crystal; space group; theory; result
VZnGa; P4/nmm; DFT (r2SCAN); "interband contribution to ε2 at 0.5 eV 28; interband contribution to ε2 at 0.75 eV 21; interband contribution to ε2 at 1 eV 25; interband contribution to ε2 at 1.25 eV 28; interband contribution to ε2 at 1.5 eV 36; interband contribution to ε2 at 2 eV 33"
CaRh2Al9; P6/mmm; DFT (r2SCAN); "interband contribution to ε2 at 3 eV 20; interband contribution to ε2 at 5 eV 6.5"
Ti3Pd3GeSi2; P-62m; DFT (r2SCAN); "interband contribution to ε2 at 0.5 eV 43; interband contribution to ε2 at 0.75 eV 42; interband contribution to ε2 at 1 eV 34; interband contribution to ε2 at 1.25 eV 29; interband contribution to ε2 at 1.5 eV 32; interband contribution to ε2 at 2 eV 20"
RbMo3Te3; P63/m; r²SCAN+rVV10; "interband contribution to ε2 at 0.5 eV 0.00; interband contribution to ε2 at 0.75 eV 0.19; interband contribution to ε2 at 1 eV 0.14; interband contribution to ε2 at 1.25 eV 2.5; interband contribution to ε2 at 1.5 eV 5.5; interband contribution to ε2 at 2 eV 7.2"
BaAg3Zn; P63/mmc; DFT (r2SCAN); "interband contribution to ε2 at 0.5 eV 49; interband contribution to ε2 at 0.75 eV 41; interband contribution to ε2 at 1 eV 33; interband contribution to ε2 at 1.25 eV 21; interband contribution to ε2 at 1.5 eV 18; interband contribution to ε2 at 2 eV 15"
Sc2CoPd; P4/mmm; DFT (r2SCAN); "interband contribution to ε2 at 0.5 eV 18; interband contribution to ε2 at 0.75 eV 18; interband contribution to ε2 at 1 eV 18; interband contribution to ε2 at 1.25 eV 20; interband contribution to ε2 at 1.5 eV 16; interband contribution to ε2 at 2 eV 10"
HoPdIn; P-62m; DFT (r2SCAN); "interband contribution to ε2 at 0.5 eV 32; interband contribution to ε2 at 0.75 eV 27; interband contribution to ε2 at 1 eV 28; interband contribution to ε2 at 1.25 eV 31; interband contribution to ε2 at 1.5 eV 18; interband contribution to ε2 at 2 eV 14"
Sc3ZrRu4; R-3m; DFT (r2SCAN); "interband contribution to ε2 at 3 eV 14; interband contribution to ε2 at 5 eV 11"
SrIr6In6; Immm; DFT (r2SCAN); "interband contribution to ε2 at 0.5 eV 63; interband contribution to ε2 at 0.75 eV 50; interband contribution to ε2 at 1 eV 37; interband contribution to ε2 at 1.25 eV 25; interband contribution to ε2 at 1.5 eV 22; interband contribution to ε2 at 2 eV 17"
ZrCrP; P4/nmm; DFT (r2SCAN); "interband contribution to ε2 at 0.5 eV 55; interband contribution to ε2 at 0.75 eV 45; interband contribution to ε2 at 1 eV 47; interband contribution to ε2 at 1.25 eV 44; interband contribution to ε2 at 1.5 eV 27; interband contribution to ε2 at 2 eV 20"
Ca3AuSn2; P4/mmm; DFT (r2SCAN); "interband contribution to ε2 at 0.5 eV 44; interband contribution to ε2 at 0.75 eV 29; interband contribution to ε2 at 1 eV 27; interband contribution to ε2 at 1.25 eV 18; interband contribution to ε2 at 1.5 eV 13; interband contribution to ε2 at 2 eV 10"
PrAlSi2; P-3m1; DFT (r2SCAN); "interband contribution to ε2 at 3 eV 16; interband contribution to ε2 at 5 eV 11"
NbWB2; Pmc21; DFT (r2SCAN); "interband contribution to ε2 at 0.5 eV 81; interband contribution to ε2 at 0.75 eV 66; interband contribution to ε2 at 1 eV 36; interband contribution to ε2 at 1.25 eV 27; interband contribution to ε2 at 1.5 eV 23; interband contribution to ε2 at 2 eV 16"
Mg2Au4Ga; C2/m; DFT (r2SCAN); "interband contribution to ε2 at 3 eV 7.5; interband contribution to ε2 at 5 eV 3.2"
Mg2TiRh4Ga; P4/mmm; DFT (r2SCAN); "interband contribution to ε2 at 0.5 eV 38; interband contribution to ε2 at 0.75 eV 33; interband contribution to ε2 at 1 eV 29; interband contribution to ε2 at 1.25 eV 27; interband contribution to ε2 at 1.5 eV 22; interband contribution to ε2 at 2 eV 20"
LaIr2AlB; Cmcm; DFT (r2SCAN); "interband contribution to ε2 at 3 eV 13; interband contribution to ε2 at 5 eV 8.7"
BaAu2Sn2; I4/mmm; DFT (r2SCAN); "interband contribution to ε2 at 0.5 eV 28; interband contribution to ε2 at 0.75 eV 23; interband contribution to ε2 at 1 eV 30; interband contribution to ε2 at 1.25 eV 20; interband contribution to ε2 at 1.5 eV 16; interband contribution to ε2 at 2 eV 12"
NdRu2B2; Fddd; DFT (r2SCAN); "interband contribution to ε2 at 0.5 eV 46; interband contribution to ε2 at 0.75 eV 29; interband contribution to ε2 at 1 eV 22; interband contribution to ε2 at 1.25 eV 21; interband contribution to ε2 at 1.5 eV 22; interband contribution to ε2 at 2 eV 24"
W2Co; I4/mcm; DFT (r2SCAN); "interband contribution to ε2 at 3 eV 25; interband contribution to ε2 at 5 eV 16"
BaAu10Bi; Pmmm; DFT (r2SCAN); "interband contribution to ε2 at 0.5 eV 56; interband contribution to ε2 at 0.75 eV 52; interband contribution to ε2 at 1 eV 42; interband contribution to ε2 at 1.25 eV 34; interband contribution to ε2 at 1.5 eV 27; interband contribution to ε2 at 2 eV 15"
Cu2ZrIn; P63/mmc; DFT (r2SCAN); "interband contribution to ε2 at 3 eV 17; interband contribution to ε2 at 5 eV 11"
BaZnAl2; R-3m; DFT (r2SCAN); "interband contribution to ε2 at 3 eV 13; interband contribution to ε2 at 5 eV 4.6"
SrCa2Mg; P4mm; DFT (r2SCAN); "interband contribution to ε2 at 0.5 eV 44; interband contribution to ε2 at 0.75 eV 41; interband contribution to ε2 at 1 eV 18; interband contribution to ε2 at 1.25 eV 10; interband contribution to ε2 at 1.5 eV 6.1; interband contribution to ε2 at 2 eV 4.3"
ScTaB4; Immm; DFT (r2SCAN); "interband contribution to ε2 at 3 eV 14; interband contribution to ε2 at 5 eV 8.8"
LaIrBr; P-3m1; r²SCAN+rVV10; "interband contribution to ε2 at 3 eV 14; interband contribution to ε2 at 5 eV 6.1"
indium metal; Fmmm; DFT (r2SCAN); "interband contribution to ε2 at 0.5 eV 91; interband contribution to ε2 at 0.75 eV 66; interband contribution to ε2 at 1 eV 31; interband contribution to ε2 at 1.25 eV 22; interband contribution to ε2 at 1.5 eV 17; interband contribution to ε2 at 2 eV 16"
YNiP2; P4/nmm; DFT (r2SCAN); "interband contribution to ε2 at 0.5 eV 104; interband contribution to ε2 at 0.75 eV 67; interband contribution to ε2 at 1 eV 40; interband contribution to ε2 at 1.25 eV 21; interband contribution to ε2 at 1.5 eV 14; interband contribution to ε2 at 2 eV 14"
BiPd6O8; Fm-3m; DFT (r2SCAN); "interband contribution to ε2 at 3 eV 12; interband contribution to ε2 at 5 eV 3.7"
La2Mg5; Ibam; DFT (r2SCAN); "interband contribution to ε2 at 0.5 eV 79; interband contribution to ε2 at 0.75 eV 51; interband contribution to ε2 at 1 eV 31; interband contribution to ε2 at 1.25 eV 24; interband contribution to ε2 at 1.5 eV 25; interband contribution to ε2 at 2 eV 20"
La4InGe2; I-42d; DFT (r2SCAN); "interband contribution to ε2 at 3 eV 11; interband contribution to ε2 at 5 eV 8.3"
Ag3ZnGa6; P-3m1; DFT (r2SCAN); "interband contribution to ε2 at 3 eV 10; interband contribution to ε2 at 5 eV 2.5"
Ca3Cu4Ga2; C2/m; DFT (r2SCAN); "interband contribution to ε2 at 0.5 eV 90; interband contribution to ε2 at 0.75 eV 56; interband contribution to ε2 at 1 eV 43; interband contribution to ε2 at 1.25 eV 24; interband contribution to ε2 at 1.5 eV 19; interband contribution to ε2 at 2 eV 17"